| formula | symmetry | system | theory | remark | result |
|---|---|---|---|---|---|
| Mn₂C | I4/mcm | - | DFT-PBEsol | - | lowest optical phonon frequency at Γ (imaginary shown as negative) 108.6 cm-1 |
| YVOSe₂ | C2/m | - | PBEsol+DMFT | - | largest screened d-shell local moment in the paramagnetic phase 2.200 μ_B; largest instantaneous d-electron local moment 2.494 μ_B |
| Sn₃Se₂Te | C2/c | - | DFT-r2SCAN | - | average Sn-site bond length (6 nearest neighbors) 3.072 Å |
| GeAs2Te4 | R-3m | +1.2% biaxial strain in the (0001) plane | DFT (LDA) | without LO-TO splitting | highest-frequency Γ mode without LO–TO splitting 193 cm-1 |